Ru(0001) with one fcc-bound H atom per top-layer Ru atom, O atom (bonded to S, and to Ru of the surface) of intact adsorbed SO2, coverage 0.99 per nm² by r²SCAN+rVV10 (remark: a bond of the surface opens) → oxygen–sulfur bond length 1.51 Å, adsorbate–surface O–Ru bond length 2.24 Å, vertical position with respect to the top non-H surface atom prior to adsorption 2.2 Å
cubic (zinc-blende) ZnS(110) with a 1:1 H2S:top-layer Zn ratio, one third of the H2S split to SH + H, O atom (bonded to S and Zn of the surface) of reacted O3 (split into HO2 (with H from the slab, on S) and HOS (with SH from the slab, on Zn)), coverage 0.82 per nm² by r²SCAN+rVV10 (remark: the surface is metastable, as it has a lower form; other products may be lower) → adsorbate–surface O–S bond length 1.50 Å, adsorbate–surface O–Zn bond length 2.08 Å, vertical position with respect to the top non-H surface atom prior to adsorption -0.4 Å